Calculated properties

Compound  Case  Functional  Remark  In 3d BE shift vs. mean In BE of the defect-free film [eV]
amorphous InGaZnO4 (cooled at 270 K/ps)  In atom (with a share of the trapped electrons; neighbours O at 2.06, 2.15 and 2.63 Å; nearest metal In at 2.83 Å; 3.51 Å from the defect) at an O vacancy holding one H (charge -1; as H on metal; the missing O was bonded to 2 In, 1 Ga and 1 Zn; nearest metals Ga at 1.8 Å, Zn at 1.9 Å, In at 2.3 Å, In at 3.5 Å and In at 3.6 Å)  LAK ΔSCF on r2SCAN geometries  not checked against measurements; a learned potential made the glass; metals trap two of the electrons, and in HSE06 such forms are almost never as stable as charge +1; includes a lasting rearrangement of the glass; without the cell's charged background, about 0.2 eV higher per unit of positive charge  0.04